Simulation summary

RPBE//r2SCAN+rVV10 predicts that the reaction SiH3CH3(g) → SiH3* + CH3* (dissociative adsorption) at neighbouring atoms of two dimers in one row (bare Si and bare Si) on H-terminated Si(001)-(2×1) except at the reaction site (surface supercell of 2.36 nm²) (remark: not checked against measurements) has an E_ads of the unreacted molecule (negative = bound) of 0.09 eV and an energy change on going from the separated reactants to the product of -1.97 eV.

HSE06 on r2SCAN+rVV10 geometries predicts that the antipolar Pbca phase of Hf0.5Zr0.5O2 with 18.8% Ge substitution on the cation sublattice (stress-free, Hf13Zr13Ge6O64 SQS supercell, one configuration) (remark: not checked against measurements; the polar phase is strongly distorted) has an energy relative to the polar orthorhombic Pca2_1 phase of 81.6 meV per formula unit.

r2SCAN-D4//PBE0-D3(BJ) gives the gas-phase reaction Sb(nPr)Cl2 → SbCl2 + nPr a DH_298 (bond dissociation enthalpy) of 214.1 kJ/mol.

rev-vdW-DF2//r2SCAN+rVV10 gives HfCl4 adsorbed on a full inhibitor layer of bis(dimethylamino)dimethylsilane (bound by SiMe2(NMe2)2 + H* → SiC4H12N* + C2H7N; 2.1 per nm²), less one molecule per cell, on amorphous SiO2 surface bearing 4.1 OH groups per nm² (supercell area of 1.45 nm²) (remark: not checked against measurements; one patch of a glass that a learned potential made; the reference layer relaxed to a lower form; the slab has a lower form) a ΔE_ads for the molecularly adsorbed state (negative = stable) of -0.82 eV.

HISS gives interstitial H near the interface of amorphous SiO2 on amorphous InGaZnO4 (0.6 Å into the amorphous SiO2 from interface 2, bonded to 1 O at charge +1, bonded to 1 In + 1 Zn at charge -1) (remark: one site in one model; shallow levels aren't counted) an equilibrium charge state over the entire bandgap of amorphous InGaZnO4 of 1 e.

r²SCAN gives dissolved Ag in Cu (Fm-3m) (remark: this method missed its lab check on differences between solutes) an equilibrium vacancy-mechanism diffusion activation energy Q, measured from its lowest-energy site of 1.80 eV.

RPBE//rev-vdW-DF2 predicts that the reaction Ti(N(CH3)2)3Cp(NH)* + H* → Ti(N(CH3)2)2Cp(NH)* + HN(CH3)2* on N/Ti-terminated TiN(100) (remark: this method puts whole depositions too far uphill) has a surface reaction energy ΔE, each adsorbate in its own cell of -1.86 eV.

optB86b-vdW predicts that a bilayer of MoSSe (S-Mo-Se from the bottom) in AbA AbA stacking (site order: bottom to top, uppercase = anion) (remark: not checked against measurements) has an electrostatic potential difference (vacuum above minus vacuum below) of 1432.5 mV.

RPBE predicts that Ru lattice-matched in-plane to an Pd(110) substrate (remark: the same calculation in r2SCAN+rVV10 missed its lab check on wetting; the program warned about an electronic state; the slab's magnetism may be an artefact) has an energy cost per film atom of growing monolayer 1 from strain-free bulk metal (negative when wetting is favoured) of 1.23 eV, a differential formation energy per atom of monolayer 2 (reference: unstrained bulk metal) of 0.08 eV, a differential formation energy per atom of monolayer 3 (reference: unstrained bulk metal) of 0.17 eV, a change in surface energy on adding the first monolayer, relative to the bulk metal of 1.76 J/m2 and a −E_ads per atom for the first monolayer, relative to free atoms (positive = bound) of 4.75 eV.

r2SCAN+rVV10//rev-vdW-DF2 gives the reaction CHCHNH* → CHCHN* + H* on Al/Ni-terminated NiAl(110) (remark: the same calculation in rev-vdW-DF2 missed its lab check) a transition-state energy relative to the adsorbed reactant of 1.29 eV.

CCSD(T)//ωB97X-D3(BJ) gives the gas-phase protolysis CoCp(CO)2 + HCl → CoCl(CO)2 + CpH (remark: the same calculation in ωB97M-V missed its lab check on activation energies; its basis overbinds saddles with such heavy atoms, so the barrier is probably too low) an enthalpy barrier at 298 K with respect to the free reactants on the singlet potential energy surface of 128.8 kJ/mol.

transition-state theory on rev-vdW-DF2//r2SCAN+rVV10 predicts that the reaction O-H* + HfCp(NMe2)3 → O-Hf(C5H5)(NMe2)2* + HNMe2 (HfCp(NMe2)3 = (cyclopentadienyl)tris(dimethylamido)hafnium) at a full inhibitor layer of hexafluoroacetylacetone (enol) (bound by Hhfac + OH* → C5HO2F6* + H2O; 2.5 per nm²) on amorphous HfO2 surface bearing 6.7 OH groups per nm² (lateral cell area 1.19 nm², under 10 Pa of gas) (remark: not checked against measurements; from a constrained structure, not a true saddle; one patch of a glass that a learned potential made; the final products' energy is unknown; with estimated vibrations) has a log10 of the net rate per site in s⁻¹ at 150 °C, ignoring competing reactions of -59.2, a log10 of the net rate per site in s⁻¹ at 250 °C, ignoring competing reactions of -49.2 and a log10 of the net rate per site in s⁻¹ at 350 °C, ignoring competing reactions of -42.5.

r²SCAN predicts that Cr solute atom at an Ir lattice site, coherent TB on (111), in Ir (No. 225) (remark: this method missed its lab check) has a Δγ per 1% of sites (dilute random solution estimate) of -5.3 mJ/m².

r²SCAN gives fluorine substituting for oxygen in amorphous indium gallium zinc oxide (In:Ga:Zn = 3:2:1) (parent site O, CN = 3: Zn (2.01 Å), In (2.04 Å), In (2.10 Å)) (remark: a learned potential made the glass; not checked against measurements; one site in one model) an energy of the oxygen vacancy filling reaction with half a molecule of F2 (defect charge 0 unfilled and +1 filled, Fermi level at the conduction band minimum, negative if favoured) of -4.53 eV and an energy of the oxygen vacancy filling reaction with half a molecule of F2 (defect charge +2 unfilled and +1 filled, Fermi level at the conduction band minimum, negative if favoured) of -4.10 eV.

r2SCAN-D4//PBE0-D3(BJ) predicts that the gas-phase reaction Ti(NEt2)4 + NH3 → Ti(NH2)(NEt2)3 + HNEt2 (remark: not checked against measurements) has a ΔH_rxn at 298 K of -2.9 kJ/mol.

binary-encounter-Bethe (BEB) theory on Hartree-Fock orbitals with an ωB97M-V threshold gives gaseous CFClI (name: chlorofluoroiodomethyl radical) (remark: not checked against measurements) a total ionization cross section at an incident electron energy of 70 eV of 10.2 Å², a total ionization cross section at an incident electron energy of 100 eV of 9.81 Å², a total ionization cross section at an incident electron energy of 200 eV of 7.73 Å², a total ionization cross section at an incident electron energy of 500 eV of 4.53 Å² and a total ionization cross section at an incident electron energy of 1000 eV of 2.74 Å².

r2SCAN-D4//ωB97X-D3(BJ) predicts that gaseous IrO2F2 (name: difluorodioxoiridium) (remark: not checked against measurements; the double hybrid and the other functionals disagree) has a vertical electron detachment energy of the anion of 4.56 eV.

transition-state theory on r2SCAN+rVV10 gives the reaction AcOH → C2H3O* + O* + H* (in which further bonds part too; AcOH = acetic acid) on bare molybdenum(110) (lateral cell area 1.12 nm², under 10 Pa of gas) (remark: this method missed its lab check on sticking probabilities; other bonds change too; the adsorbed molecule has a nearly broken bond) a log10 of the net rate per site in s⁻¹ at 150 °C, ignoring competing reactions of 4.5, a log10 of the net rate per site in s⁻¹ at 250 °C, ignoring competing reactions of 4.5, a log10 of the net rate per site in s⁻¹ at 350 °C, ignoring competing reactions of 4.4 and a log10 of the net rate per site in s⁻¹ at 450 °C, ignoring competing reactions of 4.4.

LDA gives polar orthorhombic (Pca21) Hf0.5Zr0.5O2 with Ce on 6.25% of the cation sites (stress-free, one quasi-random Hf15Zr15Ce2O64 cell) (remark: not checked against measurements) a calculated band gap (counting any defect levels) of 2.2 eV.

r2SCAN-D4//ωB97X-D3(BJ) gives SiH2I2 + AlH3 → SiH3I + AlH2I (gas-phase ligand exchange) (remark: not checked against measurements) an enthalpy barrier at 298 K with respect to the free reactants on the singlet potential energy surface of -14.0 kJ/mol.

r²SCAN predicts that As on Si's site in β-Si3N4 (P63/m) (net spin 1 μB at charge -4 and 0 μB at charge -5) (remark: it has rearranged away from the named sites; one charge is never the lowest (negative U); an unsure charge correction; such energies were too low in their lab check) has a vertical excitation energy from the defect level to the CBM, initial charge state -5 of 1.05 eV and a vertical emission energy for radiative hole capture at charge state -5 of 3.94 eV.

rev-vdW-DF2//r2SCAN+rVV10 gives tetrakis(ethylmethylamido)hafnium adsorbed on a full inhibitor layer of pyridine (bound by pyridine → C5H4N* + ½ H2; 4.7 per nm²) on bare tungsten(110) (supercell area of 1.48 nm²) (remark: not checked against measurements) a ΔE_ads for the molecularly adsorbed state (negative = stable) of -0.62 eV.

HSE06 (relaxed in HSE06) gives fluorine substituting for oxygen in amorphous indium zinc oxide with In:Zn = 2:1 (on a fourfold-coordinated O site with In (2.11, 2.14, 2.16 Å) and Zn (2.39 Å) neighbors in the pristine host) (remark: a learned potential made the glass; not checked against measurements; one site in one model) an energy of the oxygen vacancy filling reaction with half a molecule of F2 (defect charge 0 unfilled and +1 filled, Fermi level at the conduction band minimum, negative if favoured) of -5.44 eV and an energy of the oxygen vacancy filling reaction with half a molecule of F2 (defect charge +2 unfilled and +1 filled, Fermi level at the conduction band minimum, negative if favoured) of -3.59 eV.

PBEsol predicts that C15 ZrMo2 (cell and coordinates from the r²SCAN meta-GGA) has a ⟨v_F⟩ of 5.99 ×10⁵ m/s.